Calculated properties

| Crystal | Space group | Functional | Result | experiment |
|---|---|---|---|---|
| Sr4MgPdSi2 | I4/mcm | r2SCAN | volume per atom 27 Å³/atom | - |
| rock-salt NbC | Fm-3m | r2SCAN | shear modulus 215 GPa; Young's modulus 524 GPa | shear modulus 188 GPa (B1, 300 K), Young's modulus 580 GPa |
| zinc-blende CuCl | F-43m | r2SCAN | shear modulus 9 GPa; Young's modulus 27 GPa | shear modulus 8.9 GPa, Young's modulus 24.8 GPa |
| RbBa₃CrTiRu₂O₁₂ | #67 | r2SCAN | density 6.56 g/cm3; formation energy with respect to competing phases 72 meV per atom; crystal binding energy relative to isolated atoms 5.45 eV/atom | - |